Simulation summary

## gas-phase dissociative electron attachment e⁻ + InMeI → InI + CH3⁻
r2SCAN-D4//ωB97X-D3(BJ) results
remark: not checked against measurements
thermochemical threshold at 0 K: 0.77 eV

## amorphous SiO2 with 4.1×10¹⁴ OH/cm², reaction O-H* + SiMe3(OMe) → O-SiMe3* + MeOH (SiMe3(OMe) = methoxytrimethylsilane), 1.45 nm² cell
HSE06-D3(BJ)//r2SCAN+rVV10 results
remark: not checked against measurements; one patch of a glass that a learned potential made; the slab has a lower form
reaction energy to the adsorbed products, relative to the separated reactants: -0.93 eV
energy of the separated products relative to the separated reactants: -0.50 eV
energy required to desorb the gaseous product: 0.43 eV

## Ga,Nb-codoped polar orthorhombic HfO2 (Pca2₁) with 12.5% Ga and 12.5% Nb on the cation sites, stress-free, one quasi-random Hf24Ga4Nb4O64 cell, single domain, axis 1 the long one and 3 along the polarization as counted from fluorite
LDA results
remark: not checked against measurements; functionals disagree widely
effective piezoelectric coefficient d33,f of a clamped film along c: -4.43 pm/V

## CoSi2 (cobalt disilicide) in Fm-3m, fluorite-type structure, in tension along [221], other stresses relaxed
r2SCAN results
transverse strain perpendicular to the loading direction and to [1-10] at 12.5% tensile strain: -4.4 %

## gaseous CrO2(NH2)2, name: diamidodioxochromium
B2GP-PLYP-D3(BJ)//ωB97X-D3(BJ) results
remark: not checked against measurements; the double hybrid and the other functionals disagree; a structure keeps a stray imaginary mode
IP_vert: 11.62 eV
adiabatic ionisation energy: 11.44 eV
vertical electron affinity: -0.04 eV

## aqueous cleavage of the Si-O bond of Si(CH3)2-O in the ring Si(CH3)2O(SiH2O)2 (a cluster model of a low-k organosilicate) by HF, 3 further explicit waters, etchant at 1 mol/L, associative path
PBE0-D3(BJ)/SMD//B3LYP-D4 results
remark: this method missed its lab check; in ωB97M-V/SMD it lies below a neighboring minimum, so is no barrier from that side
ΔG‡(TS1) relative to separated reactants (Si–F formation + 2 H transfers, 25 °C): 86.8 kJ mol⁻¹
Gibbs free energy of TS2 (Si–O bond cleavage with 2 H transfers) relative to the separated reactants at 25 °C: 86.6 kJ mol⁻¹

## initially bare β-Si3N4(10-10), after replacing 1.5 N per nm² by 3 F each, reaction N(surface) + 3 HF(g) → 3 F(surface) + NH3(g), 1.32 nm² cell
RPBE//r2SCAN+rVV10 results
remark: not checked against measurements; a rebuilt layer, which a real surface needn't reach
mean reaction energy between zero coverage and this coverage: -6.92 eV
avg. reaction energy, initial coverage 0.8 nm⁻², final coverage as stated: -5.26 eV

## amorphous indium gallium zinc oxide with an atomic ratio of In:Ga:Zn = 5:1:6, In atom (neighbours O at 2.01, 2.08, 2.19, 2.22 and 2.40 Å; nearest metal In at 3.11 Å; 6.75 Å from the defect) at an O vacancy (charge +1; the missing O was bonded to 2 In and 2 Zn; nearest metals In at 1.7 Å, In at 2.1 Å, Zn at 2.4 Å, Zn at 2.7 Å and Zn at 2.9 Å)
LAK on r2SCAN geometries results
remark: not checked against measurements; a learned potential made the glass; it may ionize in a larger cell; the isotropic part lacks core polarization; this form is never the stable one in HSE06
A_iso(¹¹⁵In): 33.9 MHz
principal value of A(¹¹⁵In) with the smallest magnitude: 33.4 MHz
middle eigenvalue of the In-115 hyperfine matrix (ordered by magnitude): 33.6 MHz
principal hyperfine parameter A_ii of ¹¹⁵In (largest in magnitude): 34.7 MHz